{"compound": "clean Si(001)-2×1", "system": "band of the Si-H stretch of SiH bonded to three Si (one mode per cell) at the reacting site after the step H2O(g) → OH* + H* (at the two atoms of one dimer (bare Si and bare Si)), 2.4 nm² cell", "method": "r²SCAN+rVV10", "remark": "not checked against measurements; this method's intensities are noisy on Si and Ge, and weak ones by twofold or more; the product may have lower forms", "IR intensity per cell from the dynamic dipole normal to the surface [km/mol]": 14}
{"compound": "α-cristobalite SiO2(101) surface with 4.9 single silanol groups per nm²", "system": "band of the torsion of CH3 bonded to C (one mode per cell) at the reacting site after the step O-H* + Mo(NtBu)2(NMe2)2 → O-Mo(NtBu)2(NMe2)* + HNMe2, 1.6 nm² per periodic cell", "method": "PBEsol", "remark": "not checked against measurements; the product may have lower forms", "IR intensity per cell from the dynamic dipole normal to the surface [km/mol]": 0.4}
{"compound": "hydroxylated monoclinic HfO2(-111), with 2.3 terminal OH and 2.3 bridging OH per nm²", "system": "band of the rock of CH3 bonded to N (the highest in wavenumber of 3 such; one mode per cell) at the reacting site after the step O-H* + SiMe2(NMe2)2 → O-SiMe2(NMe2)* + HNMe2, 1.3 nm² cell", "method": "rev-vdW-DF2", "remark": "not checked against measurements; the product may have lower forms", "IR intensity per cell from the dynamic dipole normal to the surface [km/mol]": 1.4}
{"compound": "β-Si3N4(0001) covered with OH (6.0 nm⁻²) and NH (6.0 nm⁻²)", "system": "band of the bend of NH bonded to two Si (mixed with the antisymmetric Si-N stretch of NH bonded to two Si; the higher in wavenumber of 2 such; 9 modes per cell), 1.5 nm² per periodic cell", "method": "PBEsol", "remark": "not checked against measurements", "IR intensity per cell from the dynamic dipole normal to the surface [km/mol]": 210}
{"compound": "pristine Ge(001)(2×1)", "system": "band of the scissor of SiH2 bonded to Ge and Si (mixed with the antisymmetric deformation of SiH3 bonded to Si; one mode per cell) at the reacting site after the step Si2H6(g) → Si2H5* + H* (at neighbouring atoms of two dimers in one row (bare Ge and bare Ge)), 2.6 nm² per periodic cell", "method": "PBEsol", "remark": "not checked against measurements; the product may have lower forms; rough, from few k-points", "integrated IR absorption intensity per cell, summed over both in-plane polarisations [km/mol]": 5.6}